DFT results

θ-Al2O3 (space group C2/m), F on O's site next to Ga on Al's site, charge 0, spin 1/2, on the Al site with 4 O at a mean 1.77 Å and the O site with 3 Al at a mean 1.83 Å, about Cs symmetry / PBEsol on HSE06 geometries (remark: this charge is never the stable one) / total aluminum spin population 0.09 electrons / total fluorine spin population 0.11 electrons / total gallium spin population 0.40 electrons / total oxygen spin population 0.40 electrons
w-aluminum nitride, Ti–Zn complex (Ti_Al–Zn_Al), Q = +1, S = 1/2, point group ~Cs / DD-PBE0 on HSE06 geometries / total aluminum spin population 0.00 electrons / total nitrogen spin population 0.95 electrons / total titanium spin population 0.00 electrons / total zinc spin population 0.05 electrons